Computed values

Crystal; System; Method; Remark; Electronic energy of the second transition state relative to the separated reactants (H transfer) [kJ/mol]; Electronic energy of the second intermediate relative to the separated reactants (with the bond whole and a new group other than water on the metal) [kJ/mol]; Electronic energy of the product complex relative to the separated reactants [kJ/mol]
wet-etch step in which aqueous H2O2 breaks the Sn-O bond of the SnO2 cluster model Sn(OH)3-OSn(OH)3 while keeping its own O-O bond; microsolvated by 3 extra waters, 1 mol/L etchant, metal binds the entering ligand first; ωB97M-V/SMD//B3LYP-D4; "this method missed its lab check; includes the metal's uptake of water; the metal may hold too few waters; forms with a further bridge, which can be much lower, were left out"; -149.2; -165.3; -131.1